Crystal; Symmetry; Theory; Result
ordered RbBSe0.5S2.5; No. 4; r2SCAN; "mean nearest-neighbour (NN) separation for selenium 2.120 Å; mean nearest-neighbour (NN) separation for sulfur 1.916 Å"
Be4Zn6Se3STe6; Pm; PBE; "mean nearest-neighbour (NN) separation for selenium 2.213 Å; mean nearest-neighbour (NN) separation for sulfur 2.104 Å"
ordered BaSe1.5S0.5; No. 7; LDA; "mean nearest-neighbour (NN) separation for selenium 2.382 Å; mean nearest-neighbour (NN) separation for sulfur 2.299 Å"
ordered Na3BSe2.5S0.5; No. 1; r2SCAN; mean nearest-neighbour (NN) separation for selenium 1.985 Å
Cs2 Se2 Te1; No. 36; PBE; mean nearest-neighbour (NN) separation for selenium 2.595 Å